Within r2SCAN+rVV10, the (110) surface of La3BiSe3 (space group Pm-3m) (remark: may be polar) is found to have a surface formation energy of 0.9 J/m^2.
Within GGA-PBEsol, ScTiV2 (space group Fm-3m, No. 225) is found to have a modulus of elasticity in shear of 29 GPa and a Young's modulus of elasticity of 79 GPa.
Within r2SCAN, from the optical spectrum, Hf5Te4 (space group I4/m) is found to have an intraband plasma frequency of 2.71 eV.
Within r²SCAN, BaAcC4 (space group C2/m, No. 12) is found to have a net spin moment of 0.0 μB per atom.
The (101) surface of (NO)(BF4) (space group P212121) was studied in r2SCAN+rVV10, where its surface formation energy equals 0.2 J/m^2.
HgV2O6 (space group C2/m, No. 12) was studied in r²SCAN, where its net spin moment equals 0.0 μB per atom.
The (10-12) surface of DyAlB4 (space group P6/mmm) was studied in r²SCAN, where its electron work function equals 3.8 eV.
Within r2SCAN with the coupling to phonons, Zr2CO (space group C2/c, No. 15) is found to have a γ (r2SCAN) of 4.12 mJ/(mol K²).
When LiInS2 (orthorhombic, Pna21) is measured, the density is 3.54 g/cm³. LiInS2 (space group P3m1, No. 156) was studied in r²SCAN, where its theoretical density equals 3.77 g/cm3, its decomposition energy ΔEd (compound minus competing phases) equals 53 meV per atom and its cohesion energy equals 3.55 eV/atom.
The (10-1) facet of La2TiNbO3N3 (space group Pm, No. 6) was studied in r²SCAN, where its surface formation energy equals 1.4 J/m^2.
The (01-13) surface of BiGeTe4 (space group P-3m1) was studied in r²SCAN, where its surface formation energy equals 0.2 J/m^2.
Within HSE06 with spin-orbit coupling where it matters, over all directions, NaLiCa4Sb2O2 (space group P4/mmm, No. 123) is found to have an electron effective mass m* of 0.21 m_e.